Computed values

| formula | space group | case | functional | result | measured |
|---|---|---|---|---|---|
| MgGeN₂ (magnesium germanium nitride) | R3m, No. 160 | (0001)-plane biaxial strain: +1% | DFT (PBE) | lattice constant a 3.267 Å; unit-cell parameter c 16.27 Å; ρ_calc 4.140 g/cm³; average nearest-neighbor distance ⟨dNN⟩ 1.902 Å; shortest Mg–neighbor distance in the first coordination shell 2.020 Å; longest Mg–X distance (X = first-shell neighbor) 2.165 Å | unstrained MgGeN2 (Pna21): density 4.41 g/cm³ (X-ray density, X-ray powder diffraction) |
| Be₁₂Hf | I4/mmm, No. 139 | - | PW91 | calculated bandgap 0.00 eV | - |
| H₂SeO₄ | P2₁2₁2₁, No. 19 | under uniaxial strain of +0.5% in the [010] direction | MACE-MPA-0+D3(BJ) (machine-learned potential) | strain energy 0.036 meV/atom; σ_uniaxial (tensile > 0) 0.191 GPa | - |
| HfZrSi₂ | P2₁/m, No. 11 | - | DFT (PBE) | density of states N(E) averaged over approximately EF ± 0.4 eV 0.290 states/eV per atom | - |
| Si | Ia-3 | -1.5% biaxial strain in the (001) plane | PET-MAD-S 1.6 (machine-learned potential) | min. optical phonon freq. at Γ (imag. as negative) 172.3 cm^-1 | - |
| YLuP₄C₄ | P4/m, No. 83 | - | PET-MAD-S 1.6 (machine-learned potential) | arithmetic mean of the Voigt and Reuss shear moduli 33.40 GPa; Hill-averaged Young's modulus 86.30 GPa; elastic stiffness coefficient c11 102.1 GPa; elastic stiffness coefficient c12 63.79 GPa; elastic stiffness coefficient c13 36.96 GPa; elastic stiffness coefficient c33 142.5 GPa | - |
| HfZrN₂ | Cm, No. 8 | - | DFT (PBE) | formation energy per atom -1.76 eV/atom | - |
| SrTi₂ZrO₆ | P4/mmm, No. 123 | - | r2SCAN meta-GGA | ρ_calc 5.309 g/cm³; average nearest-neighbor distance ⟨dNN⟩ 2.070 Å; lattice constant a 3.890 Å; unit-cell parameter c 7.661 Å; Zr-site bond length averaged over the 12 nearest neighbours 2.644 Å | - |